formula  symmetry  case  method  remark  minimum eigenvalue of ΔPij = Pij(saddle) − ⟨Pij(ground state)⟩, averaged over orientations, P being the elastic dipole tensor (positive for expansion) [eV]  intermediate principal value of the saddle-point elastic dipole tensor relative to the orientation-averaged ground state (positive = expansive) [eV]  highest principal value of the activation elastic dipole tensor (saddle point minus orientation-averaged ground state, positive for expansion) [eV]
Mo  Im-3m  Ru migration by the vacancy mechanism, path: the lowest for long-range travel, on Mo's site, paired with a vacancy of Mo  RPBE  a rival form or path lies close; the same calculation in PBEsol missed its lab check  -3.5  1.6  2.0